Calculated properties

formula	case	functional	remark	result
decomposition of chemisorbed or physisorbed CH3NC to surface-bound CH2NC and H on Al/Co-terminated CoAl(110)	-	optB88-vdW//rev-vdW-DF2	not checked against measurements	reaction energy (each species adsorbed separately) 0.17 eV
uncovered (111) face of CoSi2 with a terminal silicon–cobalt–silicon trilayer	surface Si atom (bonded to 3 Co and 2 Si, and to I of the adsorbate; level with the adsorbate-free surface's top heavy atom) beside reacted HI (split into I (on Co and Si) and H (on Co)), coverage 0.91 × 10¹⁴ cm⁻²	r2SCAN ΔSCF on r2SCAN+rVV10 geometries	its lab check passed, but had no case like this; other products may be lower	core-level Si 2p3/2 binding energy (from the Fermi level, calibrated to one measured line) 99.50 eV; core-level Si 2p3/2 binding-energy shift (relative to the substrate's own line) 0.11 eV; initial-state part of the Si 2p3/2 shift (relative to the substrate's own line) 0.25 eV; final-state (screening) part of the Si 2p3/2 shift (relative to the substrate's own line) -0.14 eV
gaseous CF2I2	name: difluorodiiodomethane	binary-encounter-Bethe (BEB) theory on Hartree-Fock orbitals with an ωB97M-V threshold	not checked against measurements	peak total electron-impact ionization cross section 12.6 Å²; electron energy at the peak of the ionization cross section 68 eV
OH-terminated amorphous Al2O3 (7.2 OH nm⁻²)	reaction O-H* + WF6 → O-WF5* + HF at a full inhibitor layer of acetic acid (bound by AcOH + OH* → C2H3O2* + H2O; 5.4 per nm²), less one molecule per cell,, in-plane cell area 1.11 nm², pressure of the gas 10 Pa	transition-state theory on ωB97M-V//r2SCAN+rVV10	not checked against measurements; one patch of a glass that a learned potential made; the reference layer relaxed to a lower form; the slab has a lower form; with estimated vibrations	log10 of the net rate per site in s⁻¹, ignoring competing reactions (250 °C) -12.8; log10 of the net rate per site in s⁻¹, ignoring competing reactions (400 °C) -10.1; log10 of the net rate per site in s⁻¹, ignoring competing reactions (550 °C) -8.3
amorphous InGaZnO4 of low density (4.75 g/cm³)	O atom (bonded to 1 In, 1 Ga and 2 Zn; 3.37 Å from the defect) at an O vacancy (charge +2; the missing O was bonded to 1 Ga and 2 Zn; nearest metals Ga at 2.5 Å, Zn at 2.8 Å, Zn at 2.9 Å, In at 3.0 Å and Ga at 3.7 Å)	r2SCAN	such values missed their lab check; a learned potential made the glass	quadrupole coupling C_Q of ¹⁷O 3.11 MHz; field-gradient asymmetry η 0.42
AlH/Ru(0001)	-	RPBE//rev-vdW-DF2	the same calculation in rev-vdW-DF2 missed its lab check	formation energy (against Al(s) and H2(g)) -0.81 eV
gas-phase dissociative ionization e⁻ + SnMeBr2 → SnMeBr + Br⁺ + 2 e⁻	-	ωB97M-V//ωB97X-D3(BJ)	not checked against measurements	thermochemical threshold energy at 0 K 13.64 eV
α-N4Si3	boron interstitial defect	G₀W₀@r2SCAN + r2SCAN relaxation energies	a lower state may be missing; a charge may not be stable; the host's gap may be too narrow; not converged with the cell's size; not checked against measurements	transition level above valence band (-1/-2) 4.63 eV; transition level above valence band (-2/-3) 4.39 eV
diamond (C)	iron interstitial defect, defect charge +1, spin moment 1 μB, 1×10²⁰ defects per cm³, phonon-electron scattering not included	HSE06 (partly with r2SCAN force constants) + T-matrix and Boltzmann transport	the same calculation in r2SCAN missed its lab check on dopants that give free carriers; leaves out scattering by the defect's spin or reorientation; from a small supercell, whose images affect the defect strongly	reduction of the lattice thermal conductivity at 300 K 85 %; added thermal resistivity at 300 K 2.2 m K/kW
OH-terminated amorphous HfO2 (6.7 OH nm⁻²)	reaction [C2H3O2]* + Hf(OtBu)4 → OtBu* + [C2H3O2]Hf(OtBu)3* (Hf(OtBu)4 = tetrakis(tert-butoxo)hafnium) at a full inhibitor layer of acetic acid (bound by AcOH + OH* → C2H3O2* + H2O; 6.7 per nm²), less one molecule per cell,, 1.19 nm² surface unit cell	HSE06-D3(BJ)//r2SCAN+rVV10	not checked against measurements; one patch of a glass that a learned potential made; other bonds change too	reaction energy (from the separated reactants to the adsorbed products) -0.64 eV
Cl loss from SiCl2N(C(CH3)(NCH3))(CH3)* to give SiClN(C(CH3)(NCH3))(CH3)* + Cl* on the Ni/Si-terminated (111) facet of NiSi	-	RPBE//rev-vdW-DF2	-	activation barrier from the adsorbed reactant 0.14 eV
Si	substitutional vanadium dopant, charge -1, spin 1, about Td symmetry, nucleus: Si with 4 Si at 2.35 to 2.36 Å, 5.95 Å from the atom with the most spin, mean of 12 alike	PBEsol on HSE06 geometries	-	net spin on the atom (in its Voronoi cell) 0.000 electrons